Q: What does derived from our DFT code (r2SCAN) and from the RPA on formation and cohesion (on r2SCAN's orbitals) give for Hf3ZnO (Cmcm)?
A: The absolute deviation of the functional's formation energy E_f from the RPA value is 0.089 eV atom⁻¹.

Q: What does derived from our DFT code (r2SCAN) and from the RPA on formation and cohesion (on r2SCAN's orbitals) give for monoclinic NTi2Zr (C2/m, monoclinic)?
A: The absolute deviation of the functional's formation energy E_f from the RPA value is 0.085 eV atom⁻¹.

Task: estimate the derived from our DFT code (r2SCAN) and from the RPA on formation and cohesion (on r2SCAN's orbitals) result for cubic Ir2LiSi (Fm-3m, cubic).
Answer: absolute deviation of the functional's formation energy E_f from the RPA value 0.08 eV atom⁻¹

Q: What does derived from our DFT code (r2SCAN) and from the RPA on formation and cohesion (on r2SCAN's orbitals) give for rhombohedral scandium oxide (Sc2O3) (R-3c, rhombohedral)?
A: The absolute deviation of the functional's formation energy E_f from the RPA value is 0.02 eV atom⁻¹.

Q: What does derived from our DFT code (r2SCAN) and from the RPA on formation and cohesion (on r2SCAN's orbitals) give for rhombohedral N4TiZr3 (R-3m, rhombohedral)?
A: The absolute deviation of the functional's formation energy E_f from the RPA value is 0.102 eV atom⁻¹.

Q: What does derived from our DFT code (r2SCAN) and from the RPA on formation and cohesion (on r2SCAN's orbitals) give for Hf2ZrN4 (I-42d)?
A: The absolute deviation of the functional's formation energy E_f from the RPA value is 0.113 eV atom⁻¹.

Q: What does derived from our DFT code (r2SCAN) and from the RPA on formation and cohesion (on r2SCAN's orbitals) give for tetragonal AgMg2Pd (P4/mmm, tetragonal)?
A: The absolute deviation of the functional's formation energy E_f from the RPA value is 0.005 eV atom⁻¹.

Q: What does derived from ABINIT (r2SCAN) and from the RPA on formation and cohesion (on r2SCAN's orbitals) give for C15b Cu5Zr?
A: The absolute deviation of the functional's formation energy E_f from the RPA value is 0.018 eV atom⁻¹.